Computed values

Formula  Space group  System  Theory  Density of states N(E) averaged over approximately EF ± 0.4 eV [states/eV per atom]
trigonal TiMoN₂ (titanium molybdenum nitride)  P3m1  -  GGA-PBEsol  0.487
CdPd5Au3In3Sn3  Cm  close pair  GGA-PBEsol  0.331